Calculated properties

Compound & System & Functional & Remark & Result \\
\hline
a-InGaZnO (In:Ga:Zn = 4:2:3) & O atom (bonded to 1 In, 1 Ga and 1 Zn; 2.79 Å from the defect) at an O vacancy (charge 0; the missing O was bonded to 2 In, 1 Ga and 1 Zn; nearest metals In at 1.7 Å, Zn at 1.9 Å, In at 2.5 Å, Ga at 2.6 Å and Zn at 3.5 Å) & DFT-r2SCAN & not checked against measurements; a learned potential made the glass; it may ionize in a larger cell; with the core hole its sign may differ & initial-state O 1s core-level binding energy shift relative to the O average in the defect-free film -0.07 eV; O 1s binding energy shift in the initial-state approximation, relative to the same atom without the defect 0.20 eV \\
GaN (gallium nitride) & Mg replacing Ga next to H at an interstitial site, charge 0, atom: Mg with 4 N at 2.02 to 2.16 Å, part of the defect & r2SCAN ΔSCF & such values missed their lab check, which had only other elements; the frozen core may make Mg's shifts 10 to 20% too large & Mg 2p binding energy minus that of magnesium substituting for gallium in charge state -1 1.24 eV; initial-state term of ΔE_B(Mg 2p) (reference: Mg on the Ga site, defect charge -1) 1.14 eV; final-state component of the Mg 2p CLS (vs. Mg_Ga with q = -1) 0.10 eV \\